Calculated properties

Within PBEsol, Sc3AuGa2 (P4/mmm) is found to have a N(E) within ~0.2 eV of EF of 0.750 states/eV per atom, a Voigt–Reuss–Hill shear modulus of 35.38 GPa, a VRH Young's modulus of 94.21 GPa, a stiffness matrix element C11 of 113.9 GPa, a stiffness matrix element C12 of 91.65 GPa and a stiffness matrix element C13 of 77.06 GPa.